Calculated properties

Task: estimate the RPBE//rev-vdW-DF2 result for the Al(CH₃)₃F + RuF₄ → Al(CH₃)₂F + Ru(CH₃)F₄ reaction with all species adsorbed on Al/Ru-terminated RuAl(110) (remark: a bond is so stretched that an adsorbate may be little more than its pieces; the path may not begin at the reactant's pose; further bonds break past the saddle).
Answer: barrier height from the separately adsorbed reactants 0.89 eV

Task: estimate the rev-vdW-DF2 result for the surface reaction Al(CH₃)₃Cl* + NiCl* ⟶ Al(CH₃)₂Cl* + Ni(CH₃)Cl* on the Al-terminated Ni₂Al₃(101̄1) slab (remark: this method missed its lab check; the barrier may be far too high, as the path may not begin at the reactant's lowest pose; only an estimate, as no saddle converged).
Answer: barrier height from the separately adsorbed reactants 1.32 eV

Task: estimate the rev-vdW-DF2 result for the reaction H2O* + O* → 2 OH* on Ir(100) (remark: this method missed its lab check; a lower minimum lies just before the saddle; the top lies below the separated reactants or products).
Answer: barrier height from the separately adsorbed reactants -0.17 eV

Task: estimate the rev-vdW-DF2 result for the reaction Ti(CH3)2Cp2* + H* → Ti(CH3)Cp2* + CH4* on Si-terminated C49-TiSi2(021) (axes a < c < b) (remark: this method missed its lab check; the saddle is only one stage's, and another may be higher; the barrier may be far too high, as the path may not begin at the reactant's lowest pose; DFT didn't follow the whole path).
Answer: barrier height from the separately adsorbed reactants 1.40 eV

Task: estimate the r2SCAN+rVV10//rev-vdW-DF2 result for the reaction Zr(N(CH3)2)3(Cp)* + H* → Zr(N(CH3)2)2(Cp)* + HN(CH3)2* on Si-terminated ZrSi2(021) (axes c < a < b) (remark: the same calculation in rev-vdW-DF2 missed its lab check; the saddle is only one stage's, and another may be higher; DFT didn't follow the whole path).
Answer: barrier height from the separately adsorbed reactants 1.20 eV

Task: estimate the optB88-vdW//rev-vdW-DF2 result for the CHC + O → C2 + OH reaction with all species adsorbed on Rh(100) (remark: the same calculation in rev-vdW-DF2 missed its lab check).
Answer: barrier height from the separately adsorbed reactants 1.23 eV

Task: estimate the r2SCAN+rVV10//rev-vdW-DF2 result for the reaction Sc(Me-amd)Cp2* + H* → Sc(Me-amd)(Cp)* + CpH* on Al/Sc-terminated Al3Sc(111) precovered with 6.9 H per nm² (2.03 nm² cell, Me-amd: N,N'-dimethylacetamidinate) (remark: the same calculation in rev-vdW-DF2 missed its lab check on clean surfaces' barriers; the layer rearranges into a higher form than its reference, and a lower one may exist; the search may have missed a lower arrangement of the layer; the barrier may be too low, as DFT didn't follow the whole path; DFT didn't follow the whole path; the saddle is mainly another motion than the bond's breaking).
Answer: barrier height from the separately adsorbed reactants 1.80 eV

Task: estimate the RPBE//rev-vdW-DF2 result for the reaction CH3OH* + Br* → CH3O* + HBr* on Mo(321) precovered with 6.3 Br per nm² (1.11 nm² cell).
Answer: barrier height from the separately adsorbed reactants 0.81 eV and Ea of the reverse step, with the products adsorbed apart as the reference 0.48 eV

Task: estimate the rev-vdW-DF2 result for the Pt(CH₂CHCH₂)₂ + O → Pt(CH₂CHCH₂)(CH₂CHCH) + OH reaction with all species adsorbed on Pt(111) (remark: this method missed its lab check).
Answer: barrier height from the separately adsorbed reactants 1.30 eV

Task: estimate the RPBE//rev-vdW-DF2 result for the reaction HCl* + O* → OH* + Cl* on Si/Ti-terminated Ti5Si3(0001) (remark: the program warned about an electronic state; an adsorbed atom has sunk below the surface).
Answer: barrier height from the separately adsorbed reactants 0.03 eV

Q: What does RPBE//rev-vdW-DF2 give for the reaction Ru(acac)2(CO)2* + H* → Ru(acac)(CO)2* + Hacac* on Ru(10-15) precovered with 8.9 H per nm² (1.69 nm² cell, Hacac: acetylacetone (enol), acac: acetylacetonate) (remark: DFT didn't follow the whole path)?
A: The barrier height from the separately adsorbed reactants is 1.37 eV.

Q: What does rev-vdW-DF2 give for the reaction of adsorbed Ni(CH₂CHCH₂)₂ with adsorbed H to give adsorbed Ni(CH₂CHCH₂) and adsorbed CH₃CHCH₂ on Ni-terminated δ-Ni₂Si(100), indexed with b < a < c (remark: this method missed its lab check; the barrier may be far too high, as the path may not begin at the reactant's lowest pose)?
A: The barrier height from the separately adsorbed reactants is 0.81 eV.

Task: estimate the optB88-vdW//rev-vdW-DF2 result for the reaction TaCp(CO)4* + H* → Ta(CO)4* + CpH* on N-terminated ε-TaN(10-11) (remark: the same calculation in rev-vdW-DF2 missed its lab check; only an estimate, as no saddle converged).
Answer: barrier height from the separately adsorbed reactants 0.80 eV

Q: What does RPBE//rev-vdW-DF2 give for the surface reaction Al(CH₃)₃F* + ZrF₃* → Al(CH₃)₂F* + Zr(CH₃)F₃* on Al-terminated D0_23-ZrAl₃(110) (remark: the saddle is only one stage's, and another may be higher; DFT didn't follow the whole path)?
A: The barrier height from the separately adsorbed reactants is 0.39 eV.

Q: What does RPBE//rev-vdW-DF2 give for the reaction IrCl(CO)3* + Al* → Ir(CO)3* + AlCl* on Al/Ir-terminated IrAl(110) precovered with 3.9 Al per nm² (slab area 1.02 × 10⁻¹⁴ cm² per cell) (remark: an adsorbed state may be short-lived; it may split as it lands; only an estimate, as no saddle converged; the top lies below the separated reactants or products)?
A: The barrier height from the separately adsorbed reactants is -0.28 eV.

Q: What does RPBE//rev-vdW-DF2 give for the reaction ScCp3* + H* → ScCp2* + CpH* on Sc/Si-terminated ScSi(010) (axes c < a < b) (remark: an adsorbate's ring lies on the surface, and has nearly left its metal; the barrier may be far too high, as the path may not begin at the reactant's lowest pose; only an estimate, as no saddle converged)?
A: The barrier height from the separately adsorbed reactants is 1.01 eV.

Task: estimate the optB88-vdW//rev-vdW-DF2 result for the reaction SiH₄* + Cl* -> SiH₃* + HCl* on silicon-terminated NbSi₂(101̄2) precovered with 9.1 Cl/nm² (slab area 1.53 × 10⁻¹⁴ cm² per cell) (remark: the same calculation in rev-vdW-DF2 missed its lab check on clean surfaces' barriers; the surface itself rearranges; an adsorbed state may be short-lived; the layer rearranges into a higher form than its reference, and a lower one may exist; the layer has a lower arrangement that the search missed; the barrier may be too high, as the path starts above the reactants' lowest state; the search may have missed a lower arrangement of the layer; may include a further rebuilding of the surface).
Answer: barrier height from the separately adsorbed reactants 3.09 eV

Q: What does rev-vdW-DF2 give for the reaction WH2Cp2* + H* → WH2(Cp)* + CpH* on W(110) (remark: this method missed its lab check; an adsorbate's ring lies on the surface, and has nearly left its metal; the saddle is only one stage's, and another may be higher; the barrier may be far too high, as the path may not begin at the reactant's lowest pose; DFT didn't follow the whole path)?
A: The barrier height from the separately adsorbed reactants is 1.37 eV.

Task: estimate the optB88-vdW//rev-vdW-DF2 result for AlH₃I* + Cu* → AlH₂I* + CuH* on θ-CuAl₂(101) with mixed Al/Cu termination (remark: the same calculation in rev-vdW-DF2 missed its lab check).
Answer: barrier height from the separately adsorbed reactants 0.42 eV

Task: estimate the optB88-vdW//rev-vdW-DF2 result for the formation of NH₂* and HBr* from NH₃* and Br* on the silicon-terminated HfSi(210) surface (indexed with b < c < a) (remark: the same calculation in rev-vdW-DF2 missed its lab check; a lower path, on which other bonds change too, may exist).
Answer: barrier height from the separately adsorbed reactants 2.17 eV

Task: estimate the RPBE//rev-vdW-DF2 result for the surface reaction Al(N(CH₃)₂)3(ads) + CoCl₂(ads) → Al(N(CH₃)₂)3Cl(ads) + CoCl(ads) on Al/Co-terminated CoAl(110) (remark: the program warned about an electronic state; the barrier may be far too high, as the path may not begin at the reactant's lowest pose).
Answer: barrier height from the separately adsorbed reactants 0.72 eV

Q: What does optB88-vdW//rev-vdW-DF2 give for the reaction H2O* + O* → 2 OH* on Al/Cu-terminated η2-CuAl(001) (axes b < c < a) (remark: the same calculation in rev-vdW-DF2 missed its lab check)?
A: The barrier height from the separately adsorbed reactants is 0.20 eV.

Task: estimate the optB88-vdW//rev-vdW-DF2 result for the reaction SiBr* + H* → HBr* + Si* on Si-terminated Mo5Si3(110) (remark: the same calculation in rev-vdW-DF2 missed its lab check).
Answer: barrier height from the separately adsorbed reactants 1.88 eV

Q: What does rev-vdW-DF2 give for the Hf(NH)F* + H* → Hf(NH)* + HF* step on the (100) surface of HfN with mixed Hf/N termination (remark: this method missed its lab check; freeing the products takes more than this barrier; the path's real top is probably higher; a lower minimum lies just before the saddle; only an estimate, as no saddle converged; a reactant or product has no intact minimum)?
A: The barrier height from the separately adsorbed reactants is 2.97 eV.

Task: estimate the RPBE//rev-vdW-DF2 result for the reaction H2* + Cl* → HCl* + H* on Al-terminated Al3Ta(110) precovered with 8.6 Cl per nm² (1.4 nm² cell) (remark: the surface itself rearranges; an adsorbed state may be short-lived; the layer has a lower arrangement that the search missed; may include a further rebuilding of the surface).
Answer: barrier height from the separately adsorbed reactants 1.96 eV